First-principles data

DFT (r2SCAN) run on PdGeS (Pca21) finished: calculated smallest direct gap = 0.71 eV
hybrid DFT (HSE06) run on wolframite-type scandium orthotantalate finished: calculated smallest direct gap = 5.81 eV, calculated band gap including spin-orbit coupling = 5.80 eV